Computed values

At the r²SCAN level, Yb2PdGe6 in Cmce shows a principal component of the electric field gradient at the palladium site of -4.95 ×10²¹ V/m², a Pd-site field-gradient asymmetry parameter of 0.22, a size of the Pd NMR quadrupolar coupling C<sub>Q</sub> of 79.0 MHz and a highest Pd NQR frequency of 23.5 MHz.